Calculated properties

| formula | symmetry | case | method | solution energy of Ni relative to its pure element [eV] | solution energy of Ni referenced to its chemical potential at saturation [eV] | ΔV per Ni atom [Å3] |
|---|---|---|---|---|---|---|
| Y2Ge5 | Pmmn, no. 59 | Ni in dilute solid solution | r2SCAN | 0.76 | 1.73 | -0.6 |